rhombohedral ZnCaBa₄Se₂O₁₂ in #166
functional: the study of doping limits (r²SCAN, against HSE06's band edges)
p-type doping limit above the VBM: 1.22 eV
n-type doping limit (E_CBM − EF): 0.59 eV
lesser of the p-type doping limit above EV and the n-type doping limit below EC: 0.59 eV

orthorhombic Ru₄YLaSi₄ in #65
functional: r2SCAN
bulk elastic modulus: 143 GPa

half-Heusler SnPdHf, elements: metals
functional: r2SCAN
remark: another defect is cheaper
minimum anti-site pair energy: 4.57 eV

tetragonal Ru₈Ag₈O₂₇ in #115
functional: r²SCAN+U
bulk elastic modulus: 148 GPa

tetragonal NiCo₂Ti in #123, (1 1 1) facet
functional: r2SCAN
surface energy: 2.46 J m⁻²

beta-manganese pyrovanadate in #12
functional: r²SCAN+U
minimum anti-site pair energy: 1.75 eV

Ba2ZnTeO6 in Fm-3m
functional: r²SCAN+rVV10
volume per atom: 13.4 Å^3/atom

orthorhombic Cu₃La₂Sr₄Ba₆O₆N₆ in #71
functional: PBEsol
elastic shear modulus: 36 GPa
Young's modulus (Y): 94 GPa